First-principles data

[r2SCAN+rVV10] RuCs2I6 [I4/mmm, #139]: density = 5.17 g/cm³, energy above competing phases = -10 meV/atom, cohesive energy = 2.77 eV/atom